Calculated properties

## sapphire (Al2O3), copper interstitial defect paired with a lanthanum-on-aluminum substitution, charge 0, spin 1/2, about C1 symmetry, nucleus: O with 3 Al at 1.77 to 1.87 Å and 1 La at 2.18 Å, 2.38 Å from the atom with the most spin
HSE06 hybrid DFT results
remark: this charge is never the stable one
net p spin on the atom (in its PAW sphere): 0.046 electrons

## amorphous In-Ga-Zn-O (In:Ga:Zn = 1:4:1), Ga atom (bonded to 4 O at 1.81 to 1.85 Å), pristine, quenched model 6
r2SCAN with semicore states results
remark: such values missed their lab check; a learned potential made the glass
quadrupole coupling C_Q of ⁷¹Ga: 22.1 MHz

## MgO (Fm-3m), Na on Mg's site next to Ti on Mg's site, charge +1
r2SCAN meta-GGA results
Bader charge of Mg (mean over 3 atoms 3.9 Å from the defect's centre): 1.67 e
Bader charge of Mg (one atom 4.4 Å from the defect's centre): 1.68 e

## amorphous SiO2 terminated with 2.1 OSiMe3 and 2.1 OH per nm², Br atom (bonded to Hf; Br-Hf 2.56 Å; one of 2 alike) of intact adsorbed HfBr4, at a coverage of 0.69/nm²
r2SCAN on r2SCAN+rVV10 geometries results
remark: one small patch, and a learned potential made the glass; the surface is metastable, as it has a lower form
Bader charge of Br (ground state): -0.62 e
Bader charge of Br (with the core hole, counting its charge): 0.09 e
adsorbate's gain of Bader electrons with the core hole (which overstates the charge transfer): 0.11

## product complex of the gas-phase ligand exchange SiH3N(CH3)2 + In(CH3)3 → SiH2(CH3)(N(CH3)2) + InH(CH3)2, spin-zero state
ωB97X-D3(BJ) results
Si-H distance (bond that the reaction breaks): 3.20 Å
Si-H Mayer bond order (bond that the reaction breaks): 0.03
In-C distance (bond that the reaction breaks): 3.68 Å
In-C Mayer bond order (bond that the reaction breaks): 0.00
Si-C distance (bond that the reaction forms): 1.86 Å
Si-C Mayer bond order (bond that the reaction forms): 1.15

## AlH(CH3) on NiAl(110) with mixed Al/Ni termination and a dmap precoverage of 2.4 per nm², 1.64 nm² cell, dmap: 1-dimethylamino-2-propoxide
r2SCAN+rVV10//rev-vdW-DF2 results
remark: the same calculation in rev-vdW-DF2 missed its lab check on clean surfaces; the layer has a lower arrangement that the search missed; the clean surface's cell may differ in width
change in adsorption energy from the clean surface (positive if weaker): -0.55 eV

## reaction Hf(cyclo[CCHCHCHCH])CpCl2* → HfCpCl2* + cyclo[CCHCHCHCH]* on Hf/N-terminated HfN(100)
harmonic transition-state theory on r2SCAN+rVV10//rev-vdW-DF2 results
remark: the same calculation in rev-vdW-DF2 missed its lab check on barriers; the saddle is mainly another motion than the bond's breaking
log10 of the forward rate constant in s⁻¹ (200 °C): -1.1
log10 of the forward rate constant in s⁻¹ (300 °C): 1.3
log10 of the forward rate constant in s⁻¹ (400 °C): 3.1
log10 of the backward rate constant in s⁻¹ (300 °C, per site at unit coverages): 4.5

## reaction Ni(tmeda)Cl* → Ni(tmeda)* + Cl* on Al-terminated Ni2Al3(10-11), tmeda: tetramethylethylenediamine
harmonic transition-state theory on optB88-vdW//rev-vdW-DF2 results
remark: the same calculation in rev-vdW-DF2 missed its lab check on barriers
log10 of the forward rate constant in s⁻¹ (200 °C): 10.6
log10 of the forward rate constant in s⁻¹ (300 °C): 10.9
log10 of the forward rate constant in s⁻¹ (400 °C): 11.2
log10 of the backward rate constant in s⁻¹ (300 °C, per site at unit coverages): 11.0

## Si(100)-(2×1), with one OH and one H on each dimer, and every OH on the same side of the row, recoil ejection of Si from the surface, kick along the outward normal to the Si atom, which has 4 Si-Si bonds to the surface and lies 3.26 Å below the highest atom, 1.18 nm² cell at 0 K
HSE06 on r2SCAN geometries results
remark: the same calculation in r2SCAN missed its lab check on differences between elements' cohesive energies
frozen-atom removal energy (to take neutral Si far away with every atom frozen): 9.18 eV

## the reaction Ru(C2H5)Cp(CO)2* → Ru(C2H4)Cp(CO)2* + H* on Ru(10-15) precovered with 8.9 CO per nm², 1.69 nm² cell
r2SCAN+rVV10//rev-vdW-DF2 results
remark: the same calculation in rev-vdW-DF2 missed its lab check on clean surfaces' barriers; any barrier to entering the layer is left out
energy of the transition state relative to the gas-phase reactant: -1.98 eV

## hydroxylated β-Ga2O3(010) with 5.8 terminal and 5.8 bridging OH/nm², reaction O-H* + O-GaCl2* → (O)2GaCl* + HCl (later ligand exchange; following O-H* + GaCl3 → O-GaCl2* + HCl; the grafted Ga is bonded to one O and two OH of the surface), surface supercell of 1.37 nm²
rev-vdW-DF2//r2SCAN+rVV10 results
remark: r2SCAN+rVV10 missed its lab check on barriers; a lower path may exist; the saddle may be that of another motion
activation barrier: 1.30 eV
reverse barrier (from the adsorbed products): 0.10 eV
overall barrier (largest rise from any state to a later one, desorption included): 1.54 eV

## bare TiSi2 (001) substrate (C54 phase), F atom (bonded to C) of intact adsorbed CF, at a coverage of 0.64/nm²
r2SCAN+rVV10 results
remark: the thin slab distorts; the surface is metastable, as it has a lower form; at best metastable, as a reacted form is lower
bond length F-C: 1.40 Å
height above the adsorbate-free surface's top heavy atom: 2.3 Å

## InGaZnO4 (P2/m, No. 10), indium vacancy paired with an aluminum-on-zinc substitution, cations ordered, In site, first shell of 6 O with mean distance 2.19 Å, m_tot = 2 μB at q = 0 and 1 μB at q = -1
HISS results
remark: one charge is never the lowest (negative U); the same atoms are lower as another defect; the spin is unsure; this method missed its lab check
transition level above valence band (0/-1): 1.36 eV
transition level below conduction band (0/-1): 2.69 eV

## reaction Rh(EtCp)(chd)* + O* → Rh(EtCp)* + cyclo[CH(O)CHCH2CH2CHCH]* on Rh(211) precovered with 7.9 O per nm², 1.78 nm² cell, chd: 1,3-cyclohexadiene
RPBE//rev-vdW-DF2 results
remark: the layer rearranges into a higher form than its reference, and a lower one may exist; an adsorbate's ring lies on the surface, and has nearly left its metal; the barrier may be too high, as the path starts above the reactants' lowest state; the barrier may be too low, as DFT didn't follow the whole path; DFT didn't follow the whole path
activation barrier from the separately adsorbed reactants: 2.98 eV

## m-ZrO2, fluorine interstitial defect paired with a niobium-on-zirconium substitution, charge +1, spin 1/2, about C1 symmetry, nucleus: Zr with 7 O at 2.05 to 2.28 Å, 4.27 Å from the atom with the most spin
DD-PBE0 on HSE06 geometries results
remark: a lower, rearranged state exists; the isotropic part lacks core polarization
axial ⁹¹Zr hyperfine coupling b (A∥ = a + 2b): -2.69 MHz

## Na impurity at the coincidence interface of (111)-oriented Cu and (0001)-oriented Ru, 1 solute per 0.72 nm², 13:12 surface unit cell match, twist angle 16.1°, Ru strain -2.7% and -2.7%
RPBE results
remark: the same calculation in r2SCAN missed its lab check; an idealized interface, with no sites tried inside the Ru; the conductor would break within itself first
Rice-Wang change in the work of separation per solute atom (negative if embrittling) (solute on the Cu fracture surface): -1.93 eV